Calculations on Pd(100)|NiO|NiO|MgO at +2% strain with VASP (PBE+U) yield a work function (WF) of 3.24 eV, an ordering energy E_ord of 61.1 meV and an ideal work of adhesion of 0.821 J m⁻².
Calculations on Ag(100)|NiO|NiO|MgO at +0.7% strain with VASP (PBE+U) yield a work function (WF) of 2.94 eV, an ordering energy E_ord of 48.2 meV and an ideal work of adhesion of 0.469 J m⁻².
With PBE+U, we obtain for Ag(100)|NiO|NiO|NiO at +0.3% strain a work function (WF) of 3.63 eV, an ordering energy E_ord of 72.3 meV, a stress–thickness product σf·tf of -1.62 N/m and an ideal work of adhesion of 0.475 J m⁻².